Computed values

We ran LDA on the HgInPb3Bi(11-22) surface (space group P-6) and found that its surface formation energy is 0.48 J m-2.

When NaLuMg2Cd4Te8 (space group P-3m1) is calculated with r²SCAN+rVV10, the formation enthalpy is -0.86 eV/atom.

We ran r²SCAN+rVV10 on LaCuPO (space group P4/nmm) and found that its K_0 is 96 GPa.

When Mg3ScO4 (space group Pm-3m) is calculated with r²SCAN, the reflectivity difference ΔR between polarisations at λ = 633 nm is 0 points, the average interband ε_2 from 800 to 2500 nm is 0.2, the average 700–1350 nm optical absorption per particle volume for a small spherical nanoparticle in water is 61.6 μm² per μm³ and the average 400–700 nm optical absorption per particle volume for a small spherical nanoparticle in water is 5.2 μm² per μm³.

When the (110) surface of Zr5N4 (space group Cmmm) is calculated with r²SCAN, the surface formation energy is 1.84 J m-2.

We ran r²SCAN+rVV10 on MgSb2 (space group Immm) and found that its magnetic moment is 0.00 μB/atom.

We ran r²SCAN on Sn4Sb2Te (space group R-3m) and found that its formation enthalpy is -0.05 eV/atom.

When Li2In3Si2As (space group Imm2) is calculated with HSE, the computed electronic band gap is 0.77 eV.

When V4N3 (space group I4/mmm) is calculated with r²SCAN, the volume is 9.5 Å^3/atom.

When zinc-blende GeC (space group F-43m) is calculated with HSE, the volume is 11.9 Å^3/atom.

We ran HSE on Mn3GeO8 (space group Cmmm) and found that its maximum local magnetic moment is 2.55 μ_B, its μ_0M_s is 0.00 T and its energy by which FM order is favored over the best competing order is -22 meV per magnetic atom.

When the (001) surface of β′-MoO3 (space group P21/c) is calculated with r²SCAN, the surface formation energy is 0.29 J m-2.